Computed values

When C_O-Mg_Hf in monoclinic HfO2 (space group P21/c, monoclinic) (charge -2, on the O site with 3 Hf at 2.04 to 2.14 Å) is calculated with DFT (r2SCAN) (remark: such values missed their lab check, which had only other elements; the frozen core may make Hf's shifts 10 to 20% too large), the initial-state Hf 4f binding-energy shift from the perfect crystal (one atom 2.2 Å from the defect's centre) is -0.69 eV, the initial-state Hf 4f binding-energy shift from the perfect crystal (one atom 2.3 Å from the defect's centre) is -0.88 eV and the initial-state Hf 4f binding-energy shift from the perfect crystal (one atom 3.6 Å from the defect's centre) is -0.58 eV.